Calculated properties

Compound	Space group	Theory	Remark	Result
ordered Y2S2Te0.5Se0.5	C2/m	HSE06	-	highest Γ-point phonon frequency of the simulation cell 320.7 1/cm; ΔH_mix relative to Y2S2Se (Immm) and Y2S2Te (Immm) 11.56 meV/atom
AlSSbSi	P3m1	rev-vdW-DF2	without LO-TO splitting	highest optical phonon frequency at Γ 473 1/cm